1. clean W(110) surface, reaction HfCl4 → HfCl3* + Cl* at a full inhibitor layer of trimethoxy(phenyl)silane (bound by SiPh(OMe)3 → SiC9H13O3* + ½ H2; 1.3 per nm²), simulation cell cross-section 1.48 nm²: r2SCAN+rVV10 Bader charge on the reacting W atom in the transition state 0.14 e, Bader charge on the reacting Hf atom in the transition state 1.92 e, Bader charge on the reacting Cl atom in the transition state -0.65 e